| Compound | Symmetry | System | Method | Remark | Result |
|---|---|---|---|---|---|
| trigonal Lu₂Zr₁₁C₁₂ | P3̄, No. 147 | H interstitial defect | r²SCAN | - | binding energy (BE) of one additional H atom 1.54 eV; effective volume of one added hydrogen atom -0.9 Å3; M_tot(host cell + one H atom) − M_tot(host cell) -0.99 μB |
| triclinic Ca₂Zr₅O₁₂ | P1̄, No. 2 | - | r²SCAN | - | magnetic moment per atom 0.0 μB per atom |
| (211) tetragonal LiAc₂AgO₄ surface | P4/mmm, No. 123 | - | r²SCAN | - | E_surf 0.8 J/m2 |
| orthorhombic CoBeB | Pnma, No. 62 | - | r²SCAN | the magnetic order is undecided | magnetic moment per atom 0.0 μB per atom |
| Cd2ScIn5O10F2 | I212121 | - | r2SCAN+rVV10 | - | magnetic moment per atom 0.0 μB per atom |
| Zr3Pd2N2 | R-3m | - | GGA-PBEsol | - | heat of formation -1.2 eV atom⁻¹ |
| orthorhombic CsHfReN₄ | Pna2₁, No. 33 | - | r2SCAN+rVV10 | - | heat of formation -0.8 eV atom⁻¹ |
| tetragonal CsGaTe₂ | I4/mcm, No. 140 | - | r2SCAN+rVV10 | - | magnetic moment per atom 0.0 μB per atom |
| tetragonal Y₂O₂Se | I4/mmm, No. 139 | - | r2SCAN+rVV10 | - | heat of formation -3.4 eV atom⁻¹ |
| TaNiBe | P4/nmm | - | r²SCAN | - | volume 12 Å³/atom |
| trigonal Hf₂N₂Te | P3̄m1, No. 164 | - | r²SCAN | - | crystallographic density D_x 10.42 g/cm³; formation energy ΔE_cp relative to the most competing phases 13 meV atom⁻¹; E_coh 6.58 eV atom⁻¹; N(E_F) 0.10 per eV per atom |
| triclinic Ba₈Pd₈O₂₃ | P1̄, No. 2 | - | r2SCAN+U | - | volume 15 Å³/atom |